Computed values

* dimolybdenum nitride in I4_1/amd, No. 141, free-standing wire, 0.48 nm across and running along [110],, periodic Mo6N3 cell of 9 atoms, current parallel to the wire, at 300 K: PBEsol on rescaled r2SCAN geometries (remark: not checked against measurements; partly reconstructed from the ideal cut; functionals differ widely on its moments) ballistic conductance (Fermi level shifted by -0.2 eV) 1.76 G₀, ballistic conductance (Fermi level shifted by -0.1 eV) 1.37 G₀, ballistic conductance (Fermi level shifted by +0.1 eV) 0.820 G₀, ballistic conductance (Fermi level shifted by +0.2 eV) 0.123 G₀
* W2N in I41/amd, free-standing 0.59 nm diameter [001] nanowire, 18 atoms per repeat, as W12N6, 300 K, current along the wire: PBEsol on rescaled r2SCAN geometries (remark: not checked against measurements; functionals differ widely on its moments; very sensitive to the Fermi level) ballistic conductance 0.869 G₀, ballistic conductance per cross-sectional area 0.245 ×10¹⁵ S/m², ratio to the bulk's ballistic conductance per area 0.330, ratio to the bulk's conductivity (at the same constant relaxation time) 0.154
* Al3Ir in P63/mmc, free-standing 0.56 nm diameter [10-10] nanowire, 12 atoms per repeat, as Al9Ir3, 300 K, current along the wire: PBEsol on rescaled r2SCAN geometries (remark: not checked against measurements; partly reconstructed from the ideal cut; gapped, so only thermal carriers conduct and the value is very unsure) ballistic conductance 0.230 G₀, ballistic conductance per cross-sectional area 0.0720 ×10¹⁵ S/m², ratio to the bulk's ballistic conductance per area 0.272, ratio to the bulk's conductivity (at the same constant relaxation time) 0.0493
* Al3Hf in I4/mmm, No. 139, free-standing wire, 1.05 nm across and running along [100],, Al3Ti-type (D022), 20 atoms per axial period, composition Al15Hf5, 300 K, transport along the wire: PBEsol + non-self-consistent spin-orbit coupling on rescaled r2SCAN geometries (remark: not checked against measurements; partly reconstructed from the ideal cut) ballistic conductance (Fermi level shifted by -0.2 eV) 5.80 G₀, ballistic conductance (Fermi level shifted by -0.1 eV) 5.94 G₀, ballistic conductance (Fermi level shifted by +0.1 eV) 6.11 G₀, ballistic conductance (Fermi level shifted by +0.2 eV) 6.11 G₀